Simulation summary

With PBE+D3, we obtain for a 2D sheet of GaTeCl (Pnnm, #58) (2 monolayers) an electron affinity of 4.24 eV.
Calculations on the Au$_{\mathrm{Cu}}$ defect in CuAl (P6$_3$/mmc, #194) (substitution level 1/18) with DFT (PBE) (remark: doubtful) yield a density of states within about 0.4 eV of the Fermi level of 0.234 states/eV per atom.
Calculations on the (100) surface of Sr2GaTaO6 (I4/m) (11.1 Å film) with SCAN yield an ionization energy of 6.12 eV.
With PW91, we obtain for the Pb$_{\mathrm{Sb}}$ defect in a sheet of BiSbTe$_3$ (substitution level 1/4) a work function of 5.22 eV.
With rSCAN, we obtain for Al$_2$NP (P3m1, #156) (remark: doubtful: it includes the strain energy of another functional's geometry) a formation energy of -0.83 eV per atom.
With optB88-vdW, we obtain for the (111) face of L12 ZnPt$_3$ (Pm$\bar{3}$m, #221) (d$_{slab}$ = 6.7 Å) a work function of 5.41 eV.
With CHGNet 0.3.0 (machine-learned potential), we obtain for the (11$\bar{2}$0) face of HgCdTe$_2$ (R3m, #160) (d$_{slab}$ = 4.6 Å) a surface energy of 0.05 J/m².
With DFT (PBE), we obtain for vanadium incorporated on the Ti sublattice in rock-salt TiN (substitution level 1/16) a lattice constant a of 4.241 Å, a mean distance from the doped site to its 6 nearest neighbours of 2.118 Å and a change in volume per atom of -0.551 %.
Calculations on the (100) surface of Al3Sb2P (Cmc21) (12.5 Å film) with DFT (PBE) yield an electron affinity of 3.91 eV.
Calculations on the (10-10) surface of wurtzite AlN (P63mc) (13.6 Å film) with HSEsol yield a theoretical band gap of 3.87 eV. Experimentally, bulk AlN (2H, P63mc) has a band gap of 6.2 eV (300 K).
With vdW-DF-C09, we obtain for Cd5AgIn2 (I4/mmm) (remark: doubtful: it includes the strain energy of another functional's geometry) an energy of mixing from Ag3In and Cd3In in the Pm-3m structure of 9.953 meV/atom.
With DFT (PBE), we obtain for the (10-10) surface of wurtzite CdSe (P63mc) (11.4 Å film) an ionization energy of 5.71 eV. Measurements on CdSe (wurtzite, P63mc) find an ionisation energy of 6.62 eV (photothreshold).